Simulation summary

| formula | symmetry | method | ΔH_f [eV atom⁻¹] |
|---|---|---|---|
| InAlB₂As₄ | Pmm2, No. 25 | PET-OMat-S (machine-learned potential) | 0.08 |